DFT results

Hg₂Zn₃Se₄Te (R3m), +1% biaxial strain in the (0001) plane; BEEF-vdW; lowest zone-center optical phonon frequency (negative if imaginary): 16.44 cm⁻¹